1. Cd3Pb4SeTe6 (#2), Na-for-Cd substitution (site 2 of 2), 1 in 6: r2SCAN+rVV10+SOC (remark: doubtful: it includes the strain energy of another functional's geometry) substitution energy -0.7 eV
2. In2Al2BAs4P (Cm): PBEsol volume 22 Å³ per atom
3. Au2PdZn5 (#12), In-for-Pd substitution, 1 in 4: r2SCAN substitution energy 1.9 eV
4. ZrTiGeSi3 (C2221), neutral Si vacancy (10-fold site), 36-atom cell, from the pure elements: PET-OMat-S (machine-learned potential) formation energy 1.5 eV
5. Al6Cu3Sr2 (#157), neutral N interstitial, 33-atom cell: HSE06 density of states within about 0.4 eV of the Fermi level 0.343 states/eV per atom
6. Cu3S2Te2V (#35): PET-MAD-S 1.6 (machine-learned potential) volume 23 Å³ per atom
7. Fe7Mn (#65): MEAM (force field) volume 12 Å³ per atom
8. AlAs (#136), Se-for-As substitution, 1 in 16: PBEsol substitution energy 0.4 eV
9. CdHg3S2Te2 (R3m): r2SCAN+D3(BJ)-ATM calculated gap between filled and empty levels 0.000 eV
10. Pb8SSe3Te4 (#6): PBEsol volume 31 Å³ per atom
11. CdCu3Ti8 (#12): optB88-vdW density of states within about 0.4 eV of the Fermi level 0.943 states/eV per atom
12. CsCd2BO3Cl2 (R32): HSE06 calculated band gap 4.1 eV